Simulation summary

formula  case  theory  remark  log10 of the uptake rate ratio of W(110) to SiO2 at 150 °C  log10 of the uptake rate ratio of W(110) to SiO2 at 250 °C
W(110) (clean) vs. a-SiO2 (4.1 OH nm⁻²)  initial uptake of HfCl4 after the inhibitor (dimethylamino)trimethylsilane (100 Pa; a full layer wherever it stays), precursor gas at 10 Pa  transition-state theory on r2SCAN+rVV10 (no better than guessing on published processes)  this method missed its lab check on sticking probabilities; first steps on ideal surfaces, not a film's selectivity; one patch of a glass that a learned potential made; the slab has a lower form; this approach missed its lab check on selectivity; uptake on SiO2 may be too high; uptake on W(110) is rough  9.4  7.7